Calculated properties

When a short-circuited capacitor of tetragonal P4mm BaTiO3 (001) between a SrO-terminated SrRuO3(001) bottom electrode and an Au(001) top electrode (17 cation planes thick, ending in TiO2, cubic perovskite SrRuO3 and fcc Au strained to fit the film, abrupt single-domain model, polarized away from the top interface, reached by spontaneous reversal from the opposite polarity) is calculated with r2SCAN+rVV10 (remark: not checked against measurements), the out-of-plane strain in the film's middle (relative to the bulk at the same in-plane lattice) is -0.2 % and the mean out-of-plane polar cation-anion offset in the bulk is 0.14 Å.
We ran r2SCAN+rVV10 on an MFM capacitor at V = 0 (film: Pca21 Hf0.5Zr0.5O2 (001), both electrodes: Mo (110)) (8 cation planes thick, ordered alloy, bcc Mo strained to fit the film, abrupt single-domain model, polarization counted from cubic fluorite, with Ti in place of the metal of the electrode's first plane at its top interface, polarized toward the top interface) (remark: not checked against measurements) and found that its out-of-plane strain in the film's middle (relative to the bulk at the same in-plane lattice) is 0.3 % and its mean out-of-plane polar cation-anion offset in the bulk is 0.29 Å.